{"formula": "Cl6Cu2Te", "sg": "No. 148", "xc": "r²SCAN+rVV10", "exfoliation energy [meV Å⁻²]": 16.0, "energy of exfoliation [meV/atom]": 63, "ionisation energy of the monolayer [eV]": 6.06}
{"formula": "Ag3SSe3V", "sg": "No. 160", "case": "point defect Vac_S, growth conditions giving the lowest defect formation energy", "xc": "r²SCAN+rVV10 with HSE06 band edges", "remark": "further charges may be stable", "midgap formation energy [eV]": 1.03}
{"formula": "ordered W0.5Mo0.5Se2", "sg": "No. 187", "xc": "r²SCAN+rVV10", "energy above the ground-state hull [meV/atom]": 1, "cohesive energy Ec [eV atom⁻¹]": 4.89, "crystallographic density Dx [g cm⁻³]": 7.98, "heat of formation with spin-orbit effects included [eV atom⁻¹]": -0.671}
{"formula": "intermetallic TaW(100) surface", "sg": "No. 129", "case": "outermost layer a half layer of TaW, subsurface TaW", "xc": "DFT-r2SCAN", "half the trace of the surface stress tensor (tensile positive) [N/m]": 3.3}
{"formula": "zinc-blende ZnS", "sg": "F-43m", "case": "Cu on Zn's site", "measured": "ZnS (zinc blende, F-43m): defect level above the valence band 1.2 eV (for Cu, acceptor)", "xc": "DFT-HSE06", "remark": "further charges may be stable", "acceptor level (0/-1) above Ev [eV]": 1.07, "acceptor level (0/-1) below Ec [eV]": 2.31}
{"formula": "GeO6SrTe", "sg": "No. 149", "case": "point defect Li_Sr", "xc": "r²SCAN with HSE06 band edges", "remark": "further charges may be stable", "emission bandwidth at 300 K for electron capture by a center of charge 0 [eV]": 0.72}
{"formula": "Ga0.625Mo0.375N", "sg": "P63mc", "case": "random alloy", "xc": "DFT-r2SCAN", "remark": "The cell didn't keep the structure that is given, since its atoms lie 0.29 Å (rms) from their sites, so its values are those of a distorted form", "formation energy from the elements [eV atom⁻¹]": -0.32}
{"formula": "monoclinic HfO2", "sg": "P21/c", "case": "F on O's site next to Nb on Hf's site", "xc": "DFT-r2SCAN", "remark": "some electrons of F_O–Nb_Hf(-3) may be the host's own", "metastable triple acceptor level (-2/-3) above Ev [eV]": 4.61}